formula, space group, system, method, remark, result
intermetallic Mg₂CeLa, "Fm3̄m, No. 225", -, PBEsol, -, lattice parameter a 7.697 Å; calculated density 4.772 g/cm^3; ⟨d_NN⟩ 3.333 Å; minimum atomic pair distance r_min 3.333 Å
ordered Hf₀.₇₅Zr₀.₂₅O₂, "Amm2, No. 38", "neutral vacancy on the Hf sublattice (V_{Hf}) (site 1 of 2), 24-site supercell", PBEsol, -, mean outward NN displacement Δr around the defect 0.271 Å; greatest distance moved by any host atom 0.357 Å
potassium tin telluride (K₄SnTe₄), "P4̄3m, No. 215", -, r2SCAN0, -, calculated largest gap near E_F 2.423 eV; calculated gap between the highest occupied and lowest unoccupied levels 2.423 eV
ordered CsAl₀.₅Ga₀.₅S₂, "C2, No. 5", -, PBEsol, -, m_e* 0.36 m_e
ordered Cd₀.₅Hg₀.₅S, -, "(112̄0) slab, ~8 Å thick ({110} of the parent cubic lattice)", PBE, -, calculated E_g (direct) 1.115 eV
BaMoS4, I41/a, "(001) surface, 8.1 Å film", PBEsol, -, surface energy 0.17 J/m^2
copper diphosphide, "P2₁/c, No. 14", "(001) surface plane, thickness t = 13.9 Å", MACE-MPA-0+D3(BJ) (machine-learned potential), -, surface energy 1.39 J/m^2
thallium indium sulfide-III, -, "(112̄0) surface plane, thickness t = 7.7 Å", LDA, -, CBM depth below vacuum 4.18 eV
GaTe, -, "neutral Ga vacancy in a sheet, under +2.4% of biaxial strain in its plane, 36-atom cell, Te-rich", MACE-MPA-0 (machine-learned potential), -, formation energy E_f 1.20 eV
titanium tantalum carbide (TiTaC₂), "R3̄m, No. 166", "(112̄0) surface plane, thickness t = 9.3 Å", PET-OMat-S (machine-learned potential), -, surface energy 3.30 J/m^2
lanthanum aluminium oxide, "I4/mcm, No. 140", "(100) surface plane, thickness t = 5.4 Å", PBE, -, ionisation energy 5.65 eV
LiFeP, P4/nmm, "Mn substituting for Fe, 1 in 8", PBE, doubtful: it includes the strain energy of another functional's geometry, ΔE_sub 0.22 eV